[DFT (PBEsol)] La2Mg2Sb2N (I4/mmm, tetragonal) (remark: without LO-TO splitting): highest optical phonon frequency at Γ = 399 1/cm
[PET-OMat-S+D3(BJ) (machine-learned potential)] calcium magnesium germanide (CaMgGe) (P4/nmm, tetragonal) (remark: without LO-TO splitting): highest optical phonon frequency at Γ = 288 1/cm
[DFT (PBEsol)] RaPo3 (P4/mbm, tetragonal) (remark: without LO-TO splitting): highest optical phonon frequency at Γ = 107 1/cm
[PET-MAD-S 1.6 (machine-learned potential)] ZrTi6Sb6 (P6/mmm) (remark: without LO-TO splitting): highest optical phonon frequency at Γ = 271 1/cm
[DFT (PBEsol)] Fe-Co-Pt compound FeCoPt (I4mm, tetragonal) (remark: without LO-TO splitting): highest optical phonon frequency at Γ = 246 1/cm
[MACE-MPA-0 (machine-learned potential)] Fe-Pt-Ni compound Fe2Pt2Ni3 (C2/m, monoclinic) (remark: without LO-TO splitting): highest optical phonon frequency at Γ = 230 1/cm
[SevenNet-0 (machine-learned potential)] Y-Ru-Ni compound Y2RuNi (P4/mmm, tetragonal) (remark: without LO-TO splitting): highest optical phonon frequency at Γ = 212 1/cm
[MEAM (force field)] Ti-Ni-Al compound TiNi3Al4 (I4/mmm, tetragonal) (remark: doubtful: it relaxed to a cell whose proportions differ from the given one's by over 8%; without LO-TO splitting): highest optical phonon frequency at Γ = 440 1/cm
[DFT (PBEsol)] Zn4STe3 (I-42m, tetragonal) (remark: without LO-TO splitting): highest optical phonon frequency at Γ = 288 1/cm
[MACE-MPA-0 (machine-learned potential)] W-Pd-Cu compound WPd3Cu2 (P4/mmm, tetragonal) (remark: without LO-TO splitting): highest optical phonon frequency at Γ = 216 1/cm
[DFT (PBEsol)] La-Pd-Al compound La2Pd6Al (P-3m1, trigonal) (remark: without LO-TO splitting): highest optical phonon frequency at Γ = 384 1/cm
[SevenNet-l3i5 (machine-learned potential)] Zr2Pd2AlSb (I-42d) (remark: without LO-TO splitting): highest optical phonon frequency at Γ = 257 1/cm
[DFT (PBEsol)] Mg-La-Ga-Al compound MgLaGa2Al (I-4m2, tetragonal) (remark: without LO-TO splitting): highest optical phonon frequency at Γ = 283 1/cm
[DFT (PBEsol)] copper tin antimonide (CuSnSb) (P3m1, trigonal) (remark: without LO-TO splitting): highest optical phonon frequency at Γ = 192 1/cm
[DFT (PBEsol)] lanthanum copper indium oxide (LaCu2InO4) (P-3m1, trigonal) (remark: without LO-TO splitting): highest optical phonon frequency at Γ = 703 1/cm
[MACE-MPA-0 (machine-learned potential)] HfTiFeIr (F-43m) (remark: without LO-TO splitting): highest optical phonon frequency at Γ = 211 1/cm
[MACE-MPA-0 (machine-learned potential)] Mg-Zn-In compound Mg3ZnIn2 (P4/mmm, tetragonal) (remark: without LO-TO splitting): highest optical phonon frequency at Γ = 181 1/cm
[SevenNet-l3i5 (machine-learned potential)] In6N3PAs2 (P31m, trigonal) (remark: without LO-TO splitting): highest optical phonon frequency at Γ = 417 1/cm
[PET-MAD-S 1.6 (machine-learned potential)] Ta-Pd compound TaPd2 (I4/mmm, tetragonal) (remark: without LO-TO splitting): highest optical phonon frequency at Γ = 218 1/cm
[PET-MAD-S 1.6 (machine-learned potential)] Ba2InPbP (P21/m) (remark: without LO-TO splitting): highest optical phonon frequency at Γ = 323 1/cm
[DFT (PBEsol)] platinum nickel silicide (PtNi2Si4) (R-3m, rhombohedral) (remark: without LO-TO splitting): highest optical phonon frequency at Γ = 384 1/cm
[MACE-MPA-0 (machine-learned potential)] Pd-Cu-Zn-Al compound PdCuZnAl (P4mm, tetragonal) (remark: without LO-TO splitting): highest optical phonon frequency at Γ = 278 1/cm
[DFT (PBEsol)] PdLaGeP (P4/nmm, tetragonal) (remark: without LO-TO splitting): highest optical phonon frequency at Γ = 385 1/cm
[EAM (force field)] Ni-Cu-Al compound NiCu3Al6 (P3m1, trigonal) (remark: without LO-TO splitting): highest optical phonon frequency at Γ = 308 1/cm